Nb4VCrMn6 (I4/mmm)
functional: PBEsol
ΔH_f: -0.09 eV/atom

monoclinic SrSnSe2 (No. 8)
functional: PBEsol
ΔH_f: -1.26 eV/atom

Ba3Sr3S2Se4 (Cm)
functional: PBEsol
ΔH_f: -2.09 eV/atom

orthorhombic Y2NiAg (No. 38)
functional: SOGGA
ΔH_f: -0.29 eV/atom